Computed values

We ran hybrid DFT (HSE06) on 15R-SZn in R3m (uniaxially strained by -0.75% along [0001]) and found that its average lateral strain is 0.175 %. When ordered Cd₀.₂₅Hg₀.₅Zn₀.₂₅Te in R3m is calculated with DFT (r2SCAN), the enthalpy of formation is -0.4 eV/atom. When HgPb₃Se₂Te₂ in Cmmm ((010) in-plane biaxial strain of +2.4%) is calculated with DFT-PBEsol, the mean in-plane stress (negative in compression) is 2.645 GPa. We ran DFT (r2SCAN) on Ti2InN in R3m (-1.5% biaxial strain in the (11-20) plane) and found that its V/N is 14 Å^3/atom.